Computed values

* CoNiGeSi (Pm), (2,2) superlattice: DFT (PBE) Ni–neighbour distance averaged over the 10 closest atoms 2.559 Å, Co–neighbour distance averaged over the 10 closest atoms 2.531 Å